amorphous SiO2 with 4.1×10¹⁴ OH/cm², reaction [C4H10O2Si]H* + MoO2Cl2 → [C4H10O2Si]MoO2Cl* + HCl at a full inhibitor layer of butyltrihydroxysilane (bound by Si(nBu)(OH)3 + H* → SiC4H11O2* + H2O; 2.8 per nm²), 1.45 nm² periodic slab, gas held at 10 Pa by transition-state theory on optB88-vdW//r2SCAN+rVV10 (remark: not checked against measurements; one patch of a glass that a learned potential made; the slab has a lower form; with estimated vibrations) -> log10 of the net rate per site in s⁻¹, ignoring competing reactions (250 °C) 2.5, log10 of the net rate per site in s⁻¹, ignoring competing reactions (400 °C) 1.7, log10 of the net rate per site in s⁻¹, ignoring competing reactions (550 °C) 1.2
a-Si3N4 surface bearing 4.3 NH2 groups and 4.3 NH groups per nm², reaction Mo(NtBu)2(NMe2)2 → MoC12H30N4* (in which the surface's N-Si bond parts; Mo(NtBu)2(NMe2)2 = bis(tert-butylimido)bis(dimethylamido)molybdenum), 2.33 nm² periodic slab, gas held at 10 Pa by transition-state theory on ωB97M-V//r2SCAN+rVV10 (remark: r2SCAN+rVV10 missed its lab check on sticking probabilities; its edge-sharing tetrahedra may be unusually reactive; one patch of a glass that a learned potential made; other bonds change too; the slab has a lower form; with estimated vibrations) -> log10 of the net rate per site in s⁻¹, ignoring competing reactions (150 °C) -7.4, log10 of the net rate per site in s⁻¹, ignoring competing reactions (250 °C) -7.0, log10 of the net rate per site in s⁻¹, ignoring competing reactions (350 °C) -6.7, log10 of the net rate per site in s⁻¹, ignoring competing reactions (450 °C) -6.5